* wurtzite gallium nitride, F substituting for N paired with a Ga-site vacancy (FN–VGa), charge +1, spin 1, about Cs symmetry, nucleus: Ga with 4 N at 1.93 to 1.94 Å, 1.93 Å from the atom with the most spin, mean of 2 alike: DD-PBE0 on HSE06 geometries (remark: the ground state is unsure; the isotropic part lacks core polarization) ⁶⁹Ga isotropic hyperfine coupling -46.4 MHz, ⁶⁹Ga anisotropic hyperfine parameter b (A∥ = a + 2b) 2.04 MHz
* monoclinic gallium oxide, N interstitial defect (Nᵢ), charge +1, spin 1, about Cs symmetry, nucleus: Ga with 4 O at 1.83 to 1.86 Å, 3.08 Å from the atom with the most spin: r2SCAN on HSE06 geometries (remark: the isotropic part lacks core polarization; in a test radical the isotropic part was over 25% off the all-electron value) ⁶⁹Ga isotropic hyperfine coupling -4.73 MHz, ⁶⁹Ga anisotropic hyperfine parameter b (A∥ = a + 2b) 0.32 MHz
* IGZO (P2/m), Zn-on-Ga antisite defect (ZnGa), Ga and Zn ordered in rows, charge 0, spin 1/2, about Cs symmetry, nucleus: Ga with 5 O at 1.88 to 2.00 Å, 1.94 Å from the atom with the most spin: DD-PBE0 on HSE06 geometries (remark: the isotropic part lacks core polarization) ⁶⁹Ga isotropic hyperfine coupling -68.1 MHz, ⁶⁹Ga anisotropic hyperfine parameter b (A∥ = a + 2b) 1.12 MHz